Q: What does HSE06 on r2SCAN geometries give for a hydroxyl's H at interstitial H (charge +1) in Ga₂O₃ (amorphous) (remark: such values missed their lab check, which had only other elements; a learned potential made the glass; some sites include a lasting rearrangement of the glass)?
A: The size of the quadrupole coupling C_Q of ²H (mean over 16 sites) is 0.242 MHz, the size of the quadrupole coupling C_Q of ²H (lowest of 16 sites) is 0.173 MHz, the size of the quadrupole coupling C_Q of ²H (highest of 16 sites) is 0.293 MHz and the scatter (1σ) of the size of the quadrupole coupling C_Q of ²H (over 16 sites) is 0.045 MHz.

Q: What does r2SCAN give for Ni_i at the 90° Si-core Shockley partial in the basal plane of hexagonal silicon carbide [P6₃mc] (4H polytype, Burgers vector 1/3⟨1-100⟩, line along ⟨11-20⟩, glide plane (0001), core structure: glide set, with the double-period reconstruction, one defect per 12.3 Å of line) (remark: this method missed its lab check in Si)?
A: The binding energy to the dislocation (positive if they attract, Fermi level 0.48 eV above the valence band) is 2.12 eV and the binding energy to the dislocation (positive if they attract, Fermi level 2.4 eV above the valence band) is 1.87 eV.

Q: What does HISS give for Zn-site Si with added H close to the a-Al₂O₃/a-InGaZn₄O₇ interface (in the amorphous InGaZn₄O₇, 2.6 Å away from interface 1) (remark: one site in one model; includes a wider rearrangement of the stack; not checked against measurements)?
A: The binding energy (positive if bound) relative to a free H atom (Fermi level at the VBM of amorphous InGaZn4O7) is 5.13 eV and the binding energy (positive if bound) relative to a free H atom (Fermi level at mid-gap of amorphous InGaZn4O7) is 3.43 eV.

Q: What does PBEsol on HSE06 geometries give for the point defect Moᵢ in monoclinic hafnium oxide (charge -3, spin 1/2, about C1 symmetry, nucleus: Hf with 7 O at 2.10 to 2.28 Å and 1 Mo at 2.55 Å, 2.55 Å from the atom with the most spin) (remark: this charge is never the stable one)?
A: The net spin on the atom (in its Voronoi cell) is 0.150 electrons.

Task: estimate the RPBE//rev-vdW-DF2 result for SiH2Br adsorbed on Mo(321) (remark: the same calculation in rev-vdW-DF2 missed its lab check).
Answer: formation energy (against SiH4(g), HBr(g) and H2(g)) -2.38 eV

Q: What does rev-vdW-DF2 give for CH2CHCH2 adsorbed on Ru(0001)?
A: The net Bader charge on the adsorbate is -0.41 e, the work function change on adsorption (one adsorbate per 1.02 nm²) is -0.75 eV and the highest harmonic wavenumber of the adsorbate is 3063 cm-1.

Q: What does transition-state theory on rev-vdW-DF2//r2SCAN+rVV10 give for the reaction Ru(cymene)(chd) → Ru(cymene)* + chd (Ru(cymene)(chd) = (1,3-cyclohexadiene)(p-cymene)ruthenium) on β-Si3N4(0001) with 6.0 OH and 6.0 NH per nm² (1.50 nm² cell, gas at 10 Pa) (remark: this method missed its lab check on sticking probabilities; a lower path may exist; from a constrained structure, not a true saddle; the slab has a lower form; with estimated vibrations)?
A: The log10 of the rate constant of the reaction from the adsorbed state in s⁻¹ (250 °C) is -18.7.

Q: What does HSE06 ΔSCF on r2SCAN+rVV10 geometries give for an O atom (in C2H5O2; bonded to C, and to Si of the surface) of reacted acetic acid (turned into C2H5O2 (with H from the slab, on Si)) on fully H-covered Si(110) (one terminal H per top Si) (adsorbate coverage of 0.80 per nm²) (remark: not checked against measurements; other products may be lower)?
A: The core-level O 1s binding-energy shift (relative to O bonded to C in gaseous AcOH) is -1.95 eV.

Task: estimate the HSE06 result for an O vacancy holding two H in amorphous InGaZnO4 of low density (5.24 g/cm³) (Fermi level at the conduction band minimum, against ½O2 and ½H2) (remark: a learned potential made the glass; not checked against measurements).
Answer: standard deviation over sites of the formation energy (charge +2) 0.25 eV and standard deviation over sites of the formation energy (charge 0) 0.30 eV

Task: estimate the HSE06 result for polar orthorhombic (Pca21) Hf0.25Zr0.75O2 with Gd on 12.5% of the cation sites and compensating vacancies on 3.12% of the O sites (stress-free, one quasi-random Zr21Hf7Gd4O62 cell, single domain, axis 1 the long one and 3 along the polarization as counted from fluorite) (remark: not checked against measurements; the polar phase is strongly distorted; a more distorted form of the stress-free polar phase is lower; uncertain, as one strain is very soft; linear only in small strains; functionals disagree widely).
Answer: piezoelectric constant d33 0.3 pm/V

Q: What does r2SCAN+rVV10//rev-vdW-DF2 give for the reaction HCO* → CH* + O* on Ir(111) precovered with 5.8 CH per nm² (1.03 nm² cell) (remark: the same calculation in rev-vdW-DF2 missed its lab check on clean surfaces' barriers; the barrier may be too high, as the path starts above the reactants' lowest state)?
A: The activation barrier from the adsorbed reactant is 1.95 eV, the reverse activation barrier from the separately adsorbed products is 1.70 eV and the energy of the transition state less that on the clean surface, both relative to the gas is 0.79 eV.

Q: What does r2SCAN+rVV10 give for the band of the N-H stretch of NH bonded to Al and N (one mode per cell) at the reacting site after the step N2H4(g) → N2H3* + H* (at two bonded surface atoms (bare Al and bare N)) on clean AlN(10-10) (A_cell = 1.2 nm²) (remark: the product may have lower forms)?
A: The harmonic wavenumber is 3493 cm-1, the anharmonic wavenumber (Morse estimate) is 3328 cm-1 and the harmonic wavenumber with D in place of H is 2554 cm-1.

Task: estimate the rev-vdW-DF2//r2SCAN+rVV10 result for the reaction [C2F3O2]* + MoCl5 → Cl* + [C2F3O2]MoCl4 at a full inhibitor layer of CF3COOH (bound by CF3COOH + OH* → C2O2F3* + H2O; 3.4 per nm²), less one molecule per cell, on amorphous SiO₂ with 4.1 OH/nm² (slab cell with a surface area of 1.45 nm²) (remark: not checked against measurements; one patch of a glass that a learned potential made; the slab has a lower form).
Answer: transition-state energy (relative to the separated reactants) 1.29 eV, activation barrier (from the adsorbed state) 1.88 eV, reaction energy (from the separated reactants to the adsorbed products) -0.07 eV and reaction energy (from the separated reactants to the separated products) 0.10 eV

Q: What does HSE06 on r2SCAN+rVV10 geometries give for Lu- and Ta-codoped o-Hf₀.₅Zr₀.₅O₂ (Pca2₁), Lu at 12.5% and Ta at 12.5% of the cation sublattice (zero stress, single Hf₁₂Zr₁₂Lu₄Ta₄O₆₄ SQS, homogeneous polarization switching via Pbcm, O ions crossing the cation planes)?
A: The theoretical band gap (at the transition state) is 5.07 eV.

Q: What does r2SCAN+rVV10 give for magnesium and tantalum co-doped zinc blende AlN, 4.17 at.% Mg and 2.08 at.% Ta on the cation sublattice (zero pressure, one Al₄₅Mg₂TaN₄₈ SQS)?
A: The volume per cation site is 21.14 Å³.

Task: estimate the r2SCAN ΔSCF on HSE06 geometries result for an Al atom (bonded to 3 O at 1.80 to 1.88 Å and 1 C at 1.99 Å; 3.1 Å from the defect's centre; 0.9 Å into the amorphous Al2O3 from the interface at the C face (000-1) of 4H-SiC) at a C dangling bond (backed by three Si) (charge 0; spin moment 1 μB; 1.1 Å into the 4H-SiC from the interface at the C face (000-1) of 4H-SiC) in a stack of Al₂O₃ on (0001) 4H-SiC (remark: atoms' shifts narrowly missed their lab check; one small model of the interface; the mean of any spin-split line; the frozen core made Al's shifts 12% off in test molecules).
Answer: core-level Al 2p binding-energy shift (relative to the mean line inside the amorphous Al2O3 without the defect) -0.44 eV

Q: What does r2SCAN-D4//ωB97X-D3(BJ) give for ion-pair production in the gas phase (e + RuH(CO)₄ → CO⁺ + RuH(CO)₃⁻ + e) (remark: not checked against measurements)?
A: The thermochemical threshold energy at 0 K is 13.09 eV.

Q: What does PBEsol ΔSCF on r2SCAN+rVV10 geometries give for a Si atom (in C4H12NSi; bonded to 2 H and N, and to O of the surface) of the adsorbed product of the step O-H* + SiH2(NHtBu)2 → O-SiH2(NHtBu)* + tBuNH2 on hydroxyl-covered (0001) face of alpha-Al₂O₃ bearing 15.3 bridged OH groups per square nanometre (adsorbate coverage of 0.73 per nm²) (remark: its lab check passed, but had no case like this; the product may have lower forms)?
A: The core-level Si 2p3/2 binding energy (from the vacuum level of the adsorbate-free surface, calibrated to one measured line) is 105.47 eV.

Task: estimate the HSE06 result for Si on Pb's site in tetragonal PbTiO3 [P4mm] (with the pure elements as reservoirs) (remark: not checked against measurements).
Answer: formation energy with Fermi level in mid gap -1.86 eV, most stable charge with Fermi level in mid gap 2 e and formation energy with Fermi level at valence band top (charge +2) -5.01 eV

Q: What does PBEsol give for one adsorbed Al atom on an Ti(0001) substrate (without surface reaction) (remark: the same calculation in r2SCAN+rVV10 missed its lab check; the program warned about an electronic state; the slab's magnetism may be an artefact)?
A: The binding energy against the free atom (positive if bound) is 3.92 eV.

Task: estimate the HSE06 result for near-interfacial H_i defect in an a-HfO₂/a-InGaZnO₄ stack (amorphous HfO₂ layer, 3.7 Å away from interface 2, bonded to 1 oxygen when the charge is +1 and to 2 hafnium when it is -1) (remark: one site in one model; its depth differs with its charge).
Answer: net spin moment (charge state -1) 0.00 μB, length of the H atom's shortest bond, to Hf (charge state -1) 1.942 Å and intrinsic atomic orbital (IAO) charge of the H atom (charge state -1) -0.28 e

Q: What does r2SCAN + Landauer transport give for interstitial oxygen at the asymmetric Σ27 grain boundary (1 -4 1)/(-11 -4 5) in body-centred cubic tungsten (35.4° misorientation) (stability rank 12 (of 88 sites, from the most stable down) by ML interatomic potential, 0.78 solute atoms per nm² of area) (remark: this method missed its lab check on pure metals' clean boundaries)?
A: The specific resistance added to the clean boundary's is -0.027 fΩ m², the specific resistance is 1.43 fΩ m², the mean electron reflection probability (incident from the (1 -4 1) grain) is 55.5 %, the mean electron reflection probability (incident from the (-11 -4 5) grain) is 54.4 % and the Landauer conductance per area is 0.3856 ×10¹⁵ S/m².

Q: What does LAK on r2SCAN geometries give for an O atom (bonded to 3 Ga; 2.43 Å from the defect) at an O vacancy holding one H (charge -1; as H on metal; the missing O was bonded to 3 Ga; nearest metals Ga at 1.6 Å, In at 1.8 Å, Ga at 2.1 Å, Ga at 3.1 Å and Ga at 3.4 Å) in a-InGaO (In:Ga = 1:5) (remark: such values missed their lab check; a learned potential made the glass; metals trap two of the electrons, and in HSE06 such forms are almost never as stable as charge +1)?
A: The quadrupole coupling C_Q of ¹⁷O is 6.05 MHz.

Task: estimate the ωB97M(2)//PBE0-D3(BJ) result for the gas-phase reaction [CoCl2]2 → 2 CoCl2 (remark: not checked against measurements; a ground state's spin is unsure).
Answer: dissociation enthalpy at 298 K 124.8 kJ/mol